Computed values

At the transition-state theory on optB88-vdW//r2SCAN+rVV10 (no better than guessing on published processes) level, the initial uptake of tricarbonyl(trimethylenemethane)ruthenium after the inhibitor acetic acid (100 Pa; a layer with a one-molecule gap in each cell wherever it stays) on bare Ru(0001) vs. a-TiO2 (4.1 OH/nm²) (precursor partial pressure 10 Pa) (remark: r2SCAN+rVV10 missed its lab check on sticking probabilities; first steps on ideal surfaces, not a film's selectivity; one patch of a glass that a learned potential made; the limits are for a further step that takes 1 s or no time; this approach missed its lab check on selectivity; uptake on Ru(0001) is rough) shows a lower limit of the common logarithm of the Ru(0001)-to-TiO2 uptake-rate ratio at 250 °C of -15.0, a lower limit of the common logarithm of the Ru(0001)-to-TiO2 uptake-rate ratio at 350 °C of -12.6, an upper bound of log_10(r_Ru(0001)/r_TiO2), r = uptake rate, at 250 °C of -13.9 and an upper bound of log_10(r_Ru(0001)/r_TiO2), r = uptake rate, at 350 °C of -9.6.